trigonal SiBiS3 (space group #162) / HSE06+D3 / volume per atom 25.0 A^3/atom